We ran transition-state theory on rev-vdW-DF2//r2SCAN+rVV10 (no better than guessing on published processes) on the initial uptake of bis(ethylcyclopentadienyl)ruthenium after the inhibitor benzotriazole (100 Pa; a full layer wherever it stays) on bare TiN(100) versus amorphous Si3N4 with 4.3 NH2 and 4.3 NH per nm² (precursor at 10 Pa) (remark: this method missed its lab check on sticking probabilities; first steps on ideal surfaces, not a film's selectivity; one patch of a glass that a learned potential made; the slab has a lower form; this approach missed its lab check on selectivity; uptake on Si3N4 may be too low; uptake on TiN(100) may be too low) and found that its log₁₀ of the uptake-rate ratio of TiN(100) to Si3N4 at 150 °C is 16.3, its log₁₀ of the uptake-rate ratio of TiN(100) to Si3N4 at 250 °C is 13.3 and its log₁₀ of the uptake-rate ratio of TiN(100) to Si3N4 at 350 °C is 11.2.